Simulation summary

- VPt2SSe5, neutral Pt vacancy (next to 6 Se) in a sheet, 27-atom cell, from the pure elements: HSE defect formation enthalpy ΔHf 2.77 eV
- Li₃BaTa₄O₁₂ (space group Im3̄), neutral missing oxygen atom, vs. pure elements, 40 atoms/cell: TM (remark: doubtful: it includes the strain energy of another functional's geometry) defect formation enthalpy ΔHf 6.62 eV
- PbN₂S₂ (space group P2₁2₁2₁), neutral missing nitrogen atom (1-fold site), vs. pure elements, 40 atoms/cell: rVV10 defect formation enthalpy ΔHf 0.08 eV
- IrRhCo₂ (space group I4̄m2), neutral missing cobalt atom (site 2 of 2), vs. pure elements, 36 atoms/cell: PET-OMat-S (machine-learned potential) defect formation enthalpy ΔHf 1.55 eV
- Co3Sn7 (space group Im-3m), neutral Sn vacancy (4-fold site), 40-atom cell, Co-rich: MACE-MPA-0 (machine-learned potential) defect formation enthalpy ΔHf 1.08 eV
- GaAsS₃Se (space group P1), neutral selenium-on-sulfur antisite defect (site 2 of 3), vs. pure elements, 36 atoms/cell: r²SCAN defect formation enthalpy ΔHf 0.15 eV
- Co3PdNi2 (space group P-6m2), neutral Co vacancy (next to 6 Co, 3 Ni and 3 Pd), 54-atom cell, from the pure elements: r2SCAN+rVV10 (remark: doubtful: it includes the strain energy of another functional's geometry) defect formation enthalpy ΔHf 1.73 eV
- In5GaP3As3 (space group Cm), neutral F interstitial, 36-atom cell, from the pure elements: r2SCAN+D4 defect formation enthalpy ΔHf -2.31 eV